We ran hybrid DFT (HSE06) on C5H4MnN2O5 (P2_1, #4) and found that its calculated electronic band gap is 3.51 eV.
We ran DFT (r2SCAN) on YPd2Si (Pnma) and found that its calculated electronic band gap is 0.00 eV.
When Rb2NpO4 (I4/mmm) is calculated with r2SCAN+U, the calculated electronic band gap is 2.20 eV.
When WS8Cl6 (P-1) is calculated with hybrid DFT (HSE06), the calculated electronic band gap is 1.15 eV.
When YBi2InO6 (P21/c) is calculated with hybrid DFT (HSE06), the calculated electronic band gap is 4.01 eV.
When SnInSe (I4/mmm, #139) is calculated with hybrid DFT (HSE06), the calculated electronic band gap is 0.00 eV.
We ran hybrid DFT (HSE06) on Ru2KRbS4 (C2, #5) and found that its calculated electronic band gap is 0.87 eV.
When TaTiN (P3m1, #156) is calculated with hybrid DFT (HSE06), the calculated electronic band gap is 0.00 eV.
We ran hybrid DFT (HSE06) on MgBiKF6 (P-31c, #163) and found that its calculated electronic band gap is 5.96 eV.
We ran hybrid DFT (HSE06) on indium(III) telluride (In2Te3) (Cc, #9) and found that its calculated electronic band gap is 1.21 eV. As measured, In2Te3 (sphalerite, high-temperature, F-43m) has a band gap of 1.0 eV (298 K, approximate).
When CuSrSbS3 (P2_1/m, #11) is calculated with hybrid DFT (HSE06), the calculated electronic band gap is 1.75 eV.
We ran r2SCAN+rVV10 on InY2Te4 (Fd-3m, #227) and found that its calculated electronic band gap is 0.00 eV.
When BaScB2O6 (C2/c, #15) is calculated with hybrid DFT (HSE06), the calculated electronic band gap is 0.62 eV.
When Zn2CuCa (R3m, #160) is calculated with DFT (r2SCAN), the calculated electronic band gap is 0.00 eV.
When YRbF4 (Cmcm, #63) is calculated with DFT (r2SCAN), the calculated electronic band gap is 7.03 eV.
We ran hybrid DFT (HSE06) on ThSc2Na2Te6 (C2/m, #12) and found that its calculated electronic band gap is 1.55 eV.